DFT results

Task: estimate the HISS result for the (110) surface of Ag3PTe4 [Pmn21] (11.3 Å film).
Answer: computed band gap 1.68 eV